{"compound": "amorphous SiO2 with 1.4 free OH per nm²", "system": "ligand transfer O* + SiF4 → O-SiF3* + F*, which hands F to a top Si atom (originally bonded to 4 O), simulation cell with a 1.45 nm² cross-section parallel to the surface", "method": "transition-state theory on rev-vdW-DF2//r2SCAN+rVV10", "remark": "not checked against measurements; one patch of a glass that a learned potential made; the site is in a strained three-membered ring; the surface is metastable, as it has a lower form", "common logarithm of the reaction frequency per free site in s⁻¹ at 150 °C, gas supplied at 1 Torr": -7.2, "common logarithm of the reaction frequency per free site in s⁻¹ at 250 °C, gas supplied at 1 Torr": -5.6, "common logarithm of the reaction frequency per free site in s⁻¹ at 350 °C, gas supplied at 1 Torr": -4.5, "common logarithm of the elementary-step rate constant in s⁻¹ at 150 °C, referenced to the adsorbed state": 0.3, "common logarithm of the elementary-step rate constant in s⁻¹ at 250 °C, referenced to the adsorbed state": 2.4, "common logarithm of the elementary-step rate constant in s⁻¹ at 350 °C, referenced to the adsorbed state": 3.9}